Simulation summary

* hexagonal boron nitride, Fe_{B} defect: r2SCAN+rVV10 (remark: this charge state isn't settled) distance from the Fe atom to its nearest neighbour, N (charge +2) 1.73 Å, displacement of the Fe atom from the lattice site (charge +2) 0.94 Å, distance from the Fe atom to its nearest neighbour, N (charge +1) 1.75 Å, displacement of the Fe atom from the lattice site (charge +1) 1.01 Å
* YAl3N4 in Cm, Fe on Y's site, an ordered alloy: r²SCAN distance from the Fe atom to its nearest neighbour, N (charge +2) 1.80 Å, displacement of the Fe atom from the lattice site (charge +2) 0.03 Å, distance from the Fe atom to its nearest neighbour, N (charge +1) 1.83 Å, displacement of the Fe atom from the lattice site (charge +1) 0.03 Å, distance from the Fe atom to its nearest neighbour, N (charge -1) 1.99 Å, displacement of the Fe atom from the lattice site (charge -1) 0.06 Å
* Al7GaN8 in Cm, #8, Fe_{Ga} defect, ordered alloy: HSE distance from the Fe atom to its nearest neighbour, N (charge +1) 1.88 Å, displacement of the Fe atom from the lattice site (charge +1) 0.02 Å, distance from the Fe atom to its nearest neighbour, N (charge 0) 1.95 Å, displacement of the Fe atom from the lattice site (charge 0) 0.01 Å, distance from the Fe atom to its nearest neighbour, N (charge -1) 2.02 Å, displacement of the Fe atom from the lattice site (charge -1) 0.01 Å
* Al7InN8 in Cm, #8, Fe_{In} defect, ordered alloy: HSE distance from the Fe atom to its nearest neighbour, N (charge +1) 1.88 Å, displacement of the Fe atom from the lattice site (charge +1) 0.02 Å, distance from the Fe atom to its nearest neighbour, N (charge 0) 1.94 Å, displacement of the Fe atom from the lattice site (charge 0) 0.02 Å, distance from the Fe atom to its nearest neighbour, N (charge -1) 2.02 Å, displacement of the Fe atom from the lattice site (charge -1) 0.02 Å